Simulation summary

Q: What does HSE06 give for a (10-10)-oriented film of Mg2Eu (thickness of about 11 Å, with substitution of the outermost Eu by Sr)?
A: The electronic density of states near the Fermi level (within about 0.2 eV) is 0.660 states/eV per atom, the spin polarisation near the Fermi level is 4.14 % and the maximum site-projected spin moment is 7.146 μ_B.

Q: What does PBEsol+SOC give for NaCl-type NpAs (001) (14.3 Å thick layer)?
A: The electronic density of states near the Fermi level (within about 0.2 eV) is 2.901 states/eV per atom, the maximum site-projected spin moment is 3.257 μ_B and the largest absolute orbital contribution to an atom's magnetic moment is 3.840 μ_B.

Task: estimate the LDA result for a (110)-oriented film of MgHfZrAg (thickness of about 9 Å, with substitution of the outermost Ag by Zn).
Answer: electronic density of states near the Fermi level (within about 0.2 eV) 0.844 states/eV per atom

Task: estimate the PBEsol result for tetragonal Pd5CuIn4 (P4/mmm, tetragonal).
Answer: electronic density of states near the Fermi level (within about 0.2 eV) 0.373 states/eV per atom

Task: estimate the r2SCAN result for tetragonal Co2PdNi (100) (I-4m2, tetragonal) (5.4 Å thick layer).
Answer: electronic density of states near the Fermi level (within about 0.2 eV) 0.895 states/eV per atom, spin polarisation near the Fermi level -68.15 % and maximum site-projected spin moment 2.153 μ_B

Task: estimate the r2SCAN result for tetragonal La4AgIn (110) (P4/mmm, tetragonal) (5.5 Å thick layer).
Answer: electronic density of states near the Fermi level (within about 0.2 eV) 1.033 states/eV per atom

Q: What does PBEsol give for a (110)-oriented film of VPt3Zn2 (~8 Å thick ({110} of the parent tetragonal lattice))?
A: The electronic density of states near the Fermi level (within about 0.2 eV) is 0.770 states/eV per atom.

Q: What does r2SCAN give for orthorhombic Mg3WN3 (001) (Cmcm, orthorhombic) (8.9 Å thick layer)?
A: The electronic density of states near the Fermi level (within about 0.2 eV) is 0.266 states/eV per atom.

Task: estimate the r2SCAN result for orthorhombic ZrAg4 (001) (Immm, orthorhombic) (7.3 Å thick layer).
Answer: electronic density of states near the Fermi level (within about 0.2 eV) 0.446 states/eV per atom

Task: estimate the optPBE-vdW result for hexagonal Zr6CuTe2 (10-10) (P-62m, hexagonal) (13.1 Å thick layer).
Answer: electronic density of states near the Fermi level (within about 0.2 eV) 1.214 states/eV per atom

Q: What does HISS give for the (010) surface of Pd5Sn (Cmmm) (11.4 Å film)?
A: The electronic density of states near the Fermi level (within about 0.2 eV) is 0.362 states/eV per atom.

Q: What does PBEsol give for monoclinic IrCo2Cu2Al5 (C2/m, monoclinic)?
A: The electronic density of states near the Fermi level (within about 0.2 eV) is 0.461 states/eV per atom, the G_VRH is 80.34 GPa, the Young's modulus (Voigt–Reuss–Hill average) is 206.5 GPa, the ν (Hill average) is 0.285, the longitudinal sound speed in the polycrystalline material is 6.130 km/s and the transverse elastic wave velocity in the polycrystal is 3.361 km/s.

Q: What does r2SCAN+D3(BJ) give for a freestanding sheet of monoclinic HfZrS2Te2 (C2/m, monoclinic) (2 ML)?
A: The electronic density of states near the Fermi level (within about 0.2 eV) is 0.108 states/eV per atom.

Task: estimate the r2SCAN result for a (10-10)-oriented film of TaAu5 (thickness ≈ 13 Å, indexed as {11-20} in the underlying hexagonal cell, Pd substituted for the outermost Au).
Answer: electronic density of states near the Fermi level (within about 0.2 eV) 0.468 states/eV per atom

Q: What does vdW-DF3-opt2 give for a (001)-oriented film of CaNiIn2 (thickness of about 8 Å, with substitution of the outermost In by Al) (remark: doubtful)?
A: The electronic density of states near the Fermi level (within about 0.2 eV) is 0.587 states/eV per atom.

Task: estimate the LDA result for the (100) surface of IrB2 (Pmmn) (7.8 Å film).
Answer: electronic density of states near the Fermi level (within about 0.2 eV) 0.240 states/eV per atom